First-principles data

formula	space group	case	functional	remark	result
Hf5Mn4Fe	P4/mmm, tetragonal	-	PBEsol	-	bulk modulus B0 171 GPa
ordered Ga0.4Al0.6P0.6Sb0.4	Imm2, orthorhombic	neutral Ga-on-P antisite defect (Ga_P) (next to 4 Al), 30-atom cell, from the pure elements	HSE06	doubtful: it includes the strain energy of another functional's geometry	defect formation enthalpy ΔHf 3.17 eV
LaRuGe3	I4mm	neutral Ge vacancy (5-fold site), 25-atom cell	r2SCAN	-	density of states N(E) averaged over approximately EF ± 0.4 eV 0.459 states/eV per atom
MgAgSe2O6	C2/m	Sb substituting for Se, 1 in 6	r2SCAN	doubtful: the average over energy may be far from the value at the Fermi level itself, and can even change the other way	density of states N(E) averaged over approximately EF ± 0.4 eV 0.289 states/eV per atom
Mn2AlO6	P-31m, trigonal	-	MACE-MPA-0 (machine-learned potential)	-	volume 9.4 Å3/atom
La3Ni3Ge2	-	film, in (001) orientation,, about 8 Å thick (on the ordered crystal's own axes), with Sc for the outermost La	vdW-DF2	-	work function 4.77 eV
ordered Ga0.75Al0.25P	P-1, triclinic	neutral missing Al atom (v_Al), 32-atom cell	r2SCAN	doubtful: the moment doesn't fit the electron count, so bands are partly filled on this k-mesh	net spin magnetic moment per cell 0.559 μ_B; largest atomic spin magnetic moment 0.101 μ_B
Pt2Cu(0001) surface	P63/mmc, hexagonal	6.6 Å film	PBEsol	-	surface energy 1.32 J/m²
In2AlAs3	C2, monoclinic	-	vdW-DF2	doubtful: it includes the strain energy of another functional's geometry	formation enthalpy -0.30 eV per atom
WCr	P4/nmm, tetragonal	-	r2SCAN+rVV10	-	density of states N(E) averaged over approximately EF ± 0.2 eV 0.532 states/eV per atom; mean carrier speed at the Fermi energy 4.132 10⁵ m/s
Ni3Fe(100) surface	P4/nmm, tetragonal	3.7 Å film	HSE06	-	computed band-gap energy 0.00 eV
Sc2HfB6	P6/mmm, hexagonal	neutral C interstitial (C_i), 27-atom cell, from the pure elements	PET-MAD-S 1.6 (machine-learned potential)	-	defect formation enthalpy ΔHf 3.62 eV
Hf2Zr4Si3	Amm2, orthorhombic	-	PBEsol	-	volume 19.0 Å3/atom
Ti4TaRu3Al2	P4mm, tetragonal	-	PET-MAD-S 1.6 (machine-learned potential)	doubtful: it relaxed to a cell whose proportions differ from the given one's by over 8%	bulk modulus B0 156 GPa
PdNi2Al3(101) surface	P4/mmm, tetragonal	8.3 Å film	HISS	-	work function 4.47 eV
PtNiAl2	Fm-3m	(110) surface, 8.4 Å film	HSE06	-	computed band-gap energy 0.00 eV